Computed values

crystal & system & method & remark & result \\
\hline
the reaction Ru(CH3C(O)CHC(CH2)O)* → Ru* + CH3C(O)CHC(CH2)O* on Ru(10-15) & - & optB88-vdW//rev-vdW-DF2 & this method puts whole depositions too far uphill & reaction energy (each species adsorbed separately) 0.28 eV \\
CH3CH2CH2CH* → CH3CH2CH2C* + H* on Al/Ni-terminated NiAl(110) & - & RPBE//rev-vdW-DF2 & not checked against measurements & reaction energy (each species adsorbed separately) -0.37 eV \\
the reaction cyclo[C(CH2CH3)(O)CHCHCHCH]* → CH3CH2C(O)CHCHCHCH* on Co(0001) & - & rev-vdW-DF2 & not checked against measurements & reaction energy (each species adsorbed separately) -0.19 eV \\
decomposition of SiCl3* into SiCl2* and Cl* over Ni/Si-terminated NiSi(010) (lattice constants ordered b < a < c) & - & r2SCAN+rVV10//rev-vdW-DF2 & not checked against measurements & reaction energy (each species adsorbed separately) -0.87 eV \\
C2H2(ads) → CHC(ads) + H(ads) on Si-terminated tetragonal MoSi2(112) & - & RPBE//rev-vdW-DF2 & not checked against measurements & reaction energy (each species adsorbed separately) -0.26 eV \\
amorphous SiO2 with 4.1 OH per nm² & reaction O-H* + HfCp(NMe2)3 → O-Hf(C5H5)(NMe2)2* + HNMe2 (HfCp(NMe2)3 = (cyclopentadienyl)tris(dimethylamido)hafnium) at a full inhibitor layer of butyltrihydroxysilane (bound by Si(nBu)(OH)3 + H* → SiC4H11O2* + H2O; 2.8 per nm²), 1.45 nm² cell & r2SCAN+rVV10 & not checked against measurements; one patch of a glass that a learned potential made; the separated products may be too high; the slab has a lower form & reaction energy (from the separated reactants to the separated products) -0.21 eV \\
H-covered Si(001)-2×1 & reaction H* + H* → H2(g) (recombinative desorption) with one atom from each of two neighbouring top atoms that aren't dimerised (SiH-H and GeH-H), 2.36 nm² supercell & ωB97M-V//r2SCAN+rVV10 & not checked against measurements & reaction energy (to the separated products) 0.17 eV; reaction energy (to the adsorbed products, before desorption) 0.11 eV; desorption energy of the gaseous product 0.05 eV \\
the reaction Ti(CH2)* → Ti* + CH2* on N/Ti-terminated TiN(100) & - & rev-vdW-DF2 & this method puts whole depositions too far uphill & reaction energy (each species adsorbed separately) 1.59 eV \\
amorphous SiOCN with 11% H (modelled as Si40O40N18C10H14) & reaction Si-N + HF → Si-F + H-N of one molecule with one Si-N bond, at one 1.72 Å bond picked as typical, with the attacked Si bonded to 2 O and 2 N, and the leaving N to 3 Si at angles of 118° and 118° to the bond & r2SCAN+rVV10 & this method missed its lab check on reaction energies; the glass is a bond-switching model; the attacked bond doesn't fully break & reaction energy (from the free gas and the empty glass, negative if favourable) 0.68 eV \\
the reaction CH2CCH* + O* → CHCCH* + OH* on W(110) & - & RPBE//rev-vdW-DF2 & not checked against measurements & reaction energy (each species adsorbed separately) 1.21 eV \\
the reaction W((CH3)3CN)2(N(CH3)2)2* → W((CH3)3CN)(N(CH3)2)2* + (CH3)3CN* on Si-terminated tetragonal WSi2(112) & - & optB88-vdW//rev-vdW-DF2 & this method puts whole depositions too far uphill & reaction energy (each species adsorbed separately) -1.37 eV \\
reaction Pt(MeCp)(CH3)* → Pt(CH3)* + (MeCp)* on Si-terminated PtSi(011) (axes b < a < c) & - & r2SCAN+rVV10//rev-vdW-DF2 & this method puts whole depositions too far uphill & reaction energy (each species adsorbed separately) -0.44 eV \\
the reaction H2* + O* → OH* + H* on Al-terminated RuAl(100) & - & optB88-vdW//rev-vdW-DF2 & not checked against measurements & reaction energy (each species adsorbed separately) -0.36 eV \\
the reaction CH3NH2* → CH2NH2* + H* on Cu(111) & - & rev-vdW-DF2 & not checked against measurements & reaction energy (each species adsorbed separately) 0.93 eV \\
pristine Mo(110) & reaction MoO2Br2 → MoO2Br* + Br* at a full inhibitor layer of acetylacetone (enol) (bound by Hacac → C5H7O2* + ½ H2; 3.3 per nm²), surface cell area 1.54 nm² & r2SCAN+rVV10 & not checked against measurements; the inhibitors move aside, over an unknown barrier & reaction energy (from the separated reactants to the adsorbed products) -1.51 eV \\
amorphous Si3N4 with F and NH surface densities of 4.3 and 4.3 nm⁻², respectively & reaction Mo(CO)6 → Mo(CO)5* + CO, surface cell area 1.16 nm² & ωB97M-V//r2SCAN+rVV10 & not checked against measurements; its edge-sharing tetrahedra may be unusually reactive; one patch of a glass that a learned potential made; the slab has a lower form & reaction energy (from the separated reactants to the adsorbed products) -0.14 eV; reaction energy (from the separated reactants to the separated products) 0.11 eV; desorption energy of the gaseous product 0.25 eV \\
surface decomposition of SiHF* to SiH* + F* on the Si termination of CoSi2(111) & - & optB88-vdW//rev-vdW-DF2 & not checked against measurements & reaction energy (each species adsorbed separately) 0.29 eV \\
CH3CHCHC* → CH3CCHC* + H* on Rh(111) & - & rev-vdW-DF2 & not checked against measurements & reaction energy (each species adsorbed separately) 0.01 eV \\
surface decomposition of SiHF3* to SiF3* + H* on the Si termination of NiSi2(111) & - & RPBE//rev-vdW-DF2 & not checked against measurements & reaction energy (each species adsorbed separately) -0.43 eV \\
the reaction HCl* → Cl* + H* on Ir(111) precovered with 5.8 O per nm² & 1.03 nm² cell & r2SCAN+rVV10//rev-vdW-DF2 & not checked against measurements; an adsorbed state may be short-lived & reaction energy (each species adsorbed separately) -0.75 eV \\
amorphous InGaZnO4 & reaction Zn-O + H2O → Zn-OH + H-O of one molecule with one Zn-O bond, at one 2.06 Å bond picked as typical, with the attacked Zn bonded to 5 O, and the leaving O to 1 Ga, 1 Zn and 2 In at angles of 95°, 104° and 125° to the bond & rev-vdW-DF2 on r2SCAN+rVV10 geometries & the same calculation in r2SCAN+rVV10 missed its lab check on reaction energies; a learned potential made the glass; other bonds change too; the search is unsure in glasses with a metal; the molecule falls apart with no barrier; includes a lasting rearrangement of the glass & reaction energy (from the free gas and the empty glass, negative if favourable) 1.12 eV \\
SiI2* -> SiI* + I* on δ-Ni2Si(100) with Ni termination, in the b < a < c setting & - & r2SCAN+rVV10//rev-vdW-DF2 & not checked against measurements; a bond is so stretched that an adsorbate may be little more than its pieces & reaction energy (each species adsorbed separately) -0.56 eV \\
the reaction SiHCH3* → CH3* + SiH* on Si-terminated ZrSi2(021) (axes c < a < b) & - & RPBE//rev-vdW-DF2 & not checked against measurements & reaction energy (each species adsorbed separately) -0.25 eV \\
amorphous TiO2 surface bearing 4.1 OH groups per nm² & reaction [C5H7O2]* + HfCl4 → Cl* + [C5H7O2]HfCl3* at a full inhibitor layer of acetylacetone (enol) (bound by Hacac + OH* → C5H7O2* + H2O; 2.0 per nm²), less one molecule per cell,, surface cell area 1.46 nm² & HSE06-D3(BJ)//r2SCAN+rVV10 & not checked against measurements; one patch of a glass that a learned potential made & reaction energy (from the separated reactants to the adsorbed products) -1.46 eV \\
amorphous Al2O3 with 7.2 OH per nm² & reaction O-H* + Ru(tmm)(CO)3 → O-Ru(CO)3(tmm·H)* (Ru(tmm)(CO)3 = tricarbonyl(trimethylenemethane)ruthenium), 1.11 nm² cell & optB88-vdW//r2SCAN+rVV10 & not checked against measurements; one patch of a glass that a learned potential made; the slab has a lower form & reaction energy (from the separated reactants to the adsorbed products) -0.61 eV \\
CH2NH2* dissociation into CH2* + NH2* on the silicon-terminated (210) surface of TiSi (b < c < a setting) & - & rev-vdW-DF2 & not checked against measurements & reaction energy (each species adsorbed separately) -0.60 eV \\
SiH* dissociation to H* + Si* over Si-terminated NbSi2(10-12) & - & rev-vdW-DF2 & not checked against measurements & reaction energy (each species adsorbed separately) 0.01 eV \\
the reaction Al(Me-amd)* → Al* + Me-amd* on Al/Ir-terminated IrAl(110) & Me-amd: N,N'-dimethylacetamidinate & r2SCAN+rVV10//rev-vdW-DF2 & this method puts whole depositions too far uphill & reaction energy (each species adsorbed separately) 0.94 eV \\
amorphous HfO2 with 6.7 OH per nm² & reaction O-H* + Hf(MeCp)2Me2 → O-Hf(MeCp)Me2* + MeCpH (Hf(MeCp)2Me2 = dimethylbis(methylcyclopentadienyl)hafnium) at a full inhibitor layer of bis(dimethylamino)dimethylsilane (bound by SiMe2(NMe2)2 + H* → SiC4H12N* + C2H7N; 1.7 per nm²), less one molecule per cell,, 1.19 nm² cell & HSE06-D3(BJ)//r2SCAN+rVV10 & not checked against measurements; a surface atom is drawn up, over an unknown barrier; one patch of a glass that a learned potential made & reaction energy (from the separated reactants to the adsorbed products) -0.41 eV; reaction energy (from the separated reactants to the separated products) 0.54 eV \\
clean InN(11-20) & reaction Si (adatom) + In (top layer) → Si (top layer) + In (adatom) (an adatom's exchange into the top layer), 1.40 nm² cell & RPBE//r2SCAN+rVV10 & not checked against measurements & reaction energy -2.32 eV; reaction energy (to the product, at the best site found) -2.97 eV \\
amorphous Hf2Si2O5N2 & reaction Hf-N + NH3 → Hf-NH2 + H-N of one molecule with one Hf-N bond, at one 2.01 Å bond picked for a low transition state and for a low product, with the attacked Hf bonded to 4 O and 2 N, and the leaving N to 2 Si and 1 Hf at angles of 121° and 138° to the bond & r2SCAN+rVV10 & this method missed its lab check on reaction energies; a learned potential made the glass; other bonds change too; the search is unsure in glasses with a metal; the attacked bond doesn't fully break & reaction energy (from the free gas and the empty glass, negative if favourable) -1.53 eV \\
CHCHCHCHCHC* dissociation into CHCHCCHCHC* and H* on the Si-terminated C49-TiSi2(021) surface (a < c < b) & - & rev-vdW-DF2 & not checked against measurements; the surface itself rearranges & reaction energy (each species adsorbed separately) -0.63 eV \\